Computed values

- V3B2 (space group #127), F_B defect, sublattice concentration 1/12: AM05 electronic DOS in a window of about ±0.4 eV centered on the Fermi energy 0.423 states/eV per atom